Calculated properties

La2Pt4AlGeSi2 in P4mm, #99, (1,1) superlattice by DFT-LDA => calculated energy band gap 0.00 eV
Li2AgSb in F-43m, #216 by r²SCAN => calculated energy band gap 0.74 eV
Si4C2SnGe in Pm, 2 + 2 superlattice by HSE03 => calculated energy band gap 0.64 eV
gallium monotelluride (GaTe), 2D sheet, 2L, θ = 180°, Te-over-hollow registry by HSEsol => calculated energy band gap 1.40 eV
In3AlAs2P2 in Pmm2, #25, (2,2) superlattice by HSE06+D3(BJ)-ATM => calculated energy band gap 1.13 eV
PbHgTe2, 2D sheet, two monolayers in the same orientation, tellurium above tellurium by HSE (remark: doubtful: the k-mesh, or the interpolation on it, may be too coarse) => calculated energy band gap 0.82 eV
InGaSeTe, sheet, two layers, turned 180°, Se over a hollow by HSE06@PBE => calculated energy band gap 1.57 eV
Bi2S3, sheet by rev-vdW-DF2 => calculated energy band gap 1.11 eV
AlGaPAs in R3m, 1 + 1 superlattice by GW (G₀W₀@PBE) => calculated energy band gap 2.09 eV
palladium diarsenide (PdAs2) in C2/c, #15 by HSE06@PBE (remark: doubtful: the k-points may have missed a band edge, or a crossing of bands) => calculated energy band gap 0.63 eV
MnRuO3 in R3c, #161 by WC => calculated energy band gap 0.00 eV
Al2InGaP2As2 in R3m, #160, (1,1) superlattice by GW (G₀W₀@PBEsol) (remark: doubtful: differences from other cells or methods may come from unequal k-meshes, smearings or other settings) => calculated energy band gap 1.61 eV
trimagnesium diphosphide (Mg3P2) in Pn-3m, #224 by HSE => calculated energy band gap 1.76 eV [observed: Mg3P2 (Ia-3): band gap = 1.6 eV (approximate value)]
ZrSSe, 2D sheet, bilayer, 0° twist, Se atop Zr by HSE => calculated energy band gap 1.08 eV
Cd2PCl, 2D sheet by HSE => calculated energy band gap 0.69 eV
HfTiCN in P3m1, #156 by GGA-PBEsol => calculated energy band gap 0.00 eV